Within PBEsol, the Ru-Pd-Ga compound RuPdGa2 in P4/mmm is found to have an electronic DOS in a window of about ±0.2 eV centered on the Fermi energy of 0.253 states/eV per atom, an avg. Fermi velocity vF of 7.310 10⁵ m/s, a polycrystalline shear modulus in the Voigt-Reuss-Hill approximation of 70.22 GPa, an isotropic Young's modulus in the Voigt–Reuss–Hill (VRH) scheme of 187.8 GPa, an elastic constant C11 of 280.1 GPa and an elastic constant C12 of 160.4 GPa.

A (010)-oriented surface of Sc-Zn-Sn compound ScZnSn in Pnma (film 8.6 angstroms in thickness) was studied in LDA, where its electronic DOS in a window of about ±0.2 eV centered on the Fermi energy equals 0.675 states/eV per atom.

The (100) surface of Mo3IrPt2 in P2/m (14.6 Å film) was studied in r2SCAN+D3(BJ), where its electronic DOS in a window of about ±0.2 eV centered on the Fermi energy equals 0.664 states/eV per atom.

Within r²SCAN, a (100)-oriented surface of W-Mo compound W6Mo in C2/m (film 9.0 angstroms in thickness) is found to have an electronic DOS in a window of about ±0.2 eV centered on the Fermi energy of 0.633 states/eV per atom.

A (110)-oriented surface of Pd-Au-Cu compound Pd4AuCu in P4/mmm (film 11.7 angstroms in thickness) was studied in HSEsol, where its electronic DOS in a window of about ±0.2 eV centered on the Fermi energy equals 0.579 states/eV per atom.

Within r²SCAN, the Sc-Ag-In-Ga compound Sc4AgIn2Ga in R-3m is found to have an electronic DOS in a window of about ±0.2 eV centered on the Fermi energy of 0.795 states/eV per atom.

Within PBEsol, the (10-11) surface of Cu2Sb3 in R-3c (11.2 Å film) is found to have an electronic DOS in a window of about ±0.2 eV centered on the Fermi energy of 0.418 states/eV per atom.

Within PBEsol, a (100)-oriented surface of Ca-Pt-Au compound Ca3Pt2Au in Cmmm (film 4.9 angstroms in thickness) is found to have an electronic DOS in a window of about ±0.2 eV centered on the Fermi energy of 0.220 states/eV per atom.

A (100)-oriented surface of Au-Ag-In compound Au2Ag8In in C2/m (film 14.2 angstroms in thickness) was studied in r²SCAN, where its electronic DOS in a window of about ±0.2 eV centered on the Fermi energy equals 0.252 states/eV per atom.

Within HSE06, scandium germanide (ScGe2) in Cmcm is found to have an electronic DOS in a window of about ±0.2 eV centered on the Fermi energy of 0.305 states/eV per atom.

Within PBEsol, a (11-20)-oriented surface of vanadium zinc aluminum carbide (V4ZnAlC2) in P-6m2 (film 5.8 angstroms in thickness) is found to have an electronic DOS in a window of about ±0.2 eV centered on the Fermi energy of 0.865 states/eV per atom.

A (001)-oriented surface of strontium lanthanum selenide (SrLa4Se5) in I4/mmm (film 15.1 angstroms in thickness) was studied in vdW-DF3-opt1, where its electronic DOS in a window of about ±0.2 eV centered on the Fermi energy equals 0.450 states/eV per atom.

Within r2SCAN+D3(BJ), the (001) surface of Ba2SnBi2 in Immm (10.2 Å film) is found to have an electronic DOS in a window of about ±0.2 eV centered on the Fermi energy of 0.523 states/eV per atom.

A (010)-oriented surface of Pt-Au-Ag compound PtAuAg2 in C2/m (film 7.1 angstroms in thickness) was studied in LDA (remark: doubtful), where its electronic DOS in a window of about ±0.2 eV centered on the Fermi energy equals 0.360 states/eV per atom.

Within HSE06, the Co-Ag-Cu compound CoAg2Cu3 in P-3m1 (remark: doubtful: the cells may be in different spin or electronic states, so their differences needn't come from the stated change) is found to have an electronic DOS in a window of about ±0.2 eV centered on the Fermi energy of 0.255 states/eV per atom, a spin polarization near EF of -12.75 % and a largest on-site spin moment of 1.898 μ_B.

the Al(110) surface in I4/mmm (film 22.0 angstroms in thickness) was studied in optB86b-vdW (remark: doubtful), where its electronic DOS in a window of about ±0.2 eV centered on the Fermi energy equals 0.479 states/eV per atom.

the ordered Hf0.5Zr0.5N(100) surface in Pmmn (film 14.1 angstroms in thickness) was studied in HSE06, where its electronic DOS in a window of about ±0.2 eV centered on the Fermi energy equals 0.272 states/eV per atom.

A (100)-oriented surface of Ca-Pt-Cu-Ga compound CaPtCuGa2 in I-4m2 (film 4.1 angstroms in thickness) was studied in r2SCAN+SOC (remark: doubtful), where its electronic DOS in a window of about ±0.2 eV centered on the Fermi energy equals 0.506 states/eV per atom.

The (010) surface of ZrTiN2 in C2/m (4.7 Å film) was studied in r²SCAN, where its electronic DOS in a window of about ±0.2 eV centered on the Fermi energy equals 0.548 states/eV per atom.

Within r²SCAN, a (110)-oriented surface of La-Y-Pd-Cu compound LaYPdCu in F-43m (film 10.0 angstroms in thickness) (remark: doubtful) is found to have an electronic DOS in a window of about ±0.2 eV centered on the Fermi energy of 0.701 states/eV per atom.

Within r2SCAN+SOC, a (110)-oriented surface of Mo-Ru-Al compound MoRuAl in I4mm (film 10.4 angstroms in thickness) is found to have an electronic DOS in a window of about ±0.2 eV centered on the Fermi energy of 0.571 states/eV per atom.

Within PBEsol, a (11-20)-oriented surface of Ca-In compound CaIn2 in P6_3/mmc (film 4.9 angstroms in thickness) is found to have an electronic DOS in a window of about ±0.2 eV centered on the Fermi energy of 0.802 states/eV per atom.

Within r²SCAN, the S5Sc6Si(010) surface in C2/m (film 16.5 angstroms in thickness) is found to have an electronic DOS in a window of about ±0.2 eV centered on the Fermi energy of 0.491 states/eV per atom.

Within PBEsol, a (10-10)-oriented surface of Ti-Al compound Ti2Al in P6_3/mmc (film 7.8 angstroms in thickness) is found to have an electronic DOS in a window of about ±0.2 eV centered on the Fermi energy of 1.711 states/eV per atom.

Within r²SCAN, a (010)-oriented surface of Nb-W-Mo compound Nb2W2Mo in Fmm2 (film 6.8 angstroms in thickness) is found to have an electronic DOS in a window of about ±0.2 eV centered on the Fermi energy of 0.957 states/eV per atom.

A (10-11)-oriented surface of W-Ni compound W7Ni6 in R-3m (film 4.1 angstroms in thickness) was studied in r²SCAN, where its electronic DOS in a window of about ±0.2 eV centered on the Fermi energy equals 1.095 states/eV per atom.

Within HSE06, the (110) surface of FePt4Pd in P4/mmm (7.7 Å film) is found to have an electronic DOS in a window of about ±0.2 eV centered on the Fermi energy of 0.393 states/eV per atom, a spin polarization near EF of -17.96 % and a largest on-site spin moment of 3.737 μ_B.

Within r²SCAN, the Mg-Au-Al compound MgAu7Al2 in I4/mmm is found to have an electronic DOS in a window of about ±0.2 eV centered on the Fermi energy of 0.275 states/eV per atom.

A (100)-oriented surface of Lu-Au compound LuAu3 in Pmmn (film 7.4 angstroms in thickness) was studied in r²SCAN (remark: doubtful), where its electronic DOS in a window of about ±0.2 eV centered on the Fermi energy equals 0.350 states/eV per atom.

A (11-20)-oriented surface of Ir-Co compound Ir2Co5 in R-3m (film 3.9 angstroms in thickness) was studied in r²SCAN, where its electronic DOS in a window of about ±0.2 eV centered on the Fermi energy equals 1.077 states/eV per atom, its spin polarization near EF equals -64.30 % and its largest on-site spin moment equals 2.096 μ_B.

Within v2-sregTM, a thin (100)-oriented layer of yttrium palladium silicide (YPd2Si2) (t ≈ 8 Å, outermost Pd atoms replaced with Pt) is found to have an electronic DOS in a window of about ±0.2 eV centered on the Fermi energy of 0.487 states/eV per atom.

Within PBEsol, the CeCuOS(100) surface in P4/nmm (film 7.7 angstroms in thickness) is found to have an electronic DOS in a window of about ±0.2 eV centered on the Fermi energy of 1.651 states/eV per atom, a spin polarization near EF of 96.48 % and a largest on-site spin moment of 0.775 μ_B.